Calculated properties

Q: What does r2SCAN give for Ca3Ag2Zn4 (C2/m)?
A: The single-crystal elastic constant C44 is 20.0 GPa, the single-crystal elastic constant C55 is 15.4 GPa, the single-crystal elastic constant C66 is 20.2 GPa, the single-crystal elastic constant C15 is -9.7 GPa, the single-crystal elastic constant C25 is -10.5 GPa and the single-crystal elastic constant C35 is -10.1 GPa.

Q: What does r2SCAN+rVV10 give for Sr2CdBiAs (Cmc21)?
A: The As 4s orbital occupancy per atom is 1.8, the normalized first moment of the occupied As 4s projected density of states about the VBM is -10.30 eV, the As 4p orbital occupancy per atom is 4.8 and the normalized first moment of the occupied As 4p projected density of states about the VBM is -2.00 eV.

Q: What does r2SCAN give for orthorhombic Ni5CuAl6 (Cmmm)?
A: The DOS at EF is 0.33 per eV per atom.

Q: What does r2SCAN give for cubic Mn17Fe12 (I-43m)?
A: The distance between nearest iron atoms is 2.36 Å, the shortest Mn–Fe bond length is 2.52 Å and the distance between nearest manganese atoms is 2.59 Å.